Calculated properties

crystal  symmetry  system  theory  remark  result
(110) NbV2Mo surface  No. 123  thickness t = 8.7 Å  r2SCAN+SOC  -  specific surface energy 2.51 J m⁻²
Zn6S3SeTe2  No. 8  neutral missing Zn atom (site 3 of 6), 24-atom cell, μ_i = μ_i(pure element)  DFT-PBEsol  doubtful: it relaxed to a cell whose proportions differ from the given one's by over 8%  formation energy E_f 2.72 eV
ScHf2N3  No. 164  vanadium-for-Hf substitution, 1-in-8 replacement  DFT-HSE06  -  density of electronic states g(E) within roughly 0.4 eV on either side of the Fermi level 0.193 states/eV per atom; spin polarisation in the vicinity of the Fermi level -2.14 %; total spin moment per cell 2.457 μB; maximum site-projected spin moment 2.126 μB
(11-20) BaIrAlO6 surface  No. 149  thickness t = 7.6 Å  DFT-r2SCAN  -  ⟨d_NN⟩ 1.884 angstrom; height difference between the highest and lowest nuclei in the film 8.011 angstrom; minimum nearest-neighbour distance 1.687 angstrom
PdAu6Cu  No. 123  neutral Cu-on-Pd antisite defect, 32 atoms per supercell  HSEsol  -  density of electronic states g(E) within roughly 0.4 eV on either side of the Fermi level 0.245 states/eV per atom
(001) Ta2WO6 surface  No. 136  thickness t = 16.9 Å  v2-sregTM  -  density of electronic states g(E) within roughly 0.2 eV on either side of the Fermi level 0.335 states/eV per atom
Ti2Co  -  (001) slab, ~10 Å thick ({100} of the parent cubic lattice), outermost Ti replaced by V  PBEsol+DMFT  -  largest long-lived d-shell local moment in the paramagnetic state 1.836 μB; maximum instantaneous local moment of a d shell 2.601 μB; mass enhancement m*/m 2.608
Zr3CAs  No. 63  Si-for-As substitution, 1-in-6 replacement  DFT-r2SCAN  -  unit-cell parameter a 3.523 angstrom; b-axis lattice constant 11.18 angstrom; unit-cell edge length c 8.777 angstrom; mean dopant-site bond length (CN = 8) 2.821 angstrom; change in cell volume per atom -0.043 %